According to MACE-MPA-0+D3(BJ) (machine-learned potential), BaAl2ZrO6 (space group P4/mmm) has a lowest optical phonon at the zone centre (negative if imaginary) of -213.5 cm⁻¹.
According to DFT (PBEsol), CdFe2O4 (space group I41/amd) (+2% biaxial strain in the (001) plane) has a volume of 12 Å³/atom.
According to DFT (PBE), AgCuGeTe$_3$ (space group Cm) (remark: without LO-TO splitting) has a highest zone-center phonon frequency of 202 cm-1.
According to GFN1-xTB (tight binding), CoNiSi$_4$ (space group P4/mmm) (+2% strain applied along the [001] axis) has an energy relative to the unstrained cell of 1.110 meV/atom and a uniaxial stress, positive in tension of 0.909 GPa.
According to WC, TiCrAlC (space group P-3m1) (+2% biaxial strain in the (0001) plane) has a density of states within about 0.2 eV of the Fermi level of 0.461 states/eV per atom, an energy relative to the unstrained cell of 10.36 meV/atom and a mean in-plane stress, positive in tension of 6.606 GPa.
At the MACE-MPA-0 (machine-learned potential) level, Pb2HfTiO6 (space group P4mm) (+1.5% biaxial strain in the (100) plane, other dimensions held) shows an energy relative to the unstrained cell of 4.656 meV/atom and a mean in-plane stress, positive in tension of 3.402 GPa.
At the DFT (PBEsol) level, ZnSiO$_3$ (space group Ibam) (-0.5% strain applied along the [010] axis) shows a lattice constant a of 9.405 Å, a lattice constant b of 10.86 Å, a lattice constant c of 5.502 Å, a density of 3.343 g/cm³, a mean distance to the nearest neighbour of 1.691 Å and a shortest distance from O to its first shell of neighbours of 1.628 Å. In the lab, unstrained ZnSiO3 (ilmenite, R-3) shows a density of 5.253 g/cm³ (X-ray density, powder X-ray diffraction).
According to PBE0@PBE, MoOS (space group F$\bar{4}$3m) has a net magnetic moment of 0.7 μB/atom.
According to PW91, MgLa$_2$TiO$_6$ (space group P4/mmm) has a calculated band gap of 1.9 eV.
At the r2SCAN meta-GGA level, wurtzite GaSb (space group P63mc) shows a volume of 29 Å³/atom.
At the MACE-MPA-0 (machine-learned potential) level, Ru2CoPtSi8 (space group P4mm) (remark: without LO-TO splitting) shows a highest zone-center phonon frequency of 358 cm-1.
According to DFT-LDA, Ge$_2$BiSbTe$_5$ (space group R3m) (remark: doubtful: the gap is so narrow that the bands may be crossed or inverted) has a calculated smallest direct gap of 0.259 eV.
According to PBE+D2, wurtzite AlN (uniaxial strain ∥ [0001]: +2%, transverse dimensions constant) has a lowest optical phonon at the zone centre (negative if imaginary) of 225.0 cm⁻¹.
According to PET-OMat-S (machine-learned potential), TaNbB$_2$ (space group Cc) has a volume of 11 Å³/atom.
At the PBE+D3(BJ) level, Ga4TeSe2S (space group R3m) shows a volume of 25 Å³/atom.
At the PW91 level, AuIn$_3$ (space group C2/m) ((001)-plane biaxial strain: -0.75%) (remark: doubtful) shows a mean Fermi velocity of 9.542 10⁵ m/s and an energy relative to the unstrained cell of 0.307 meV/atom.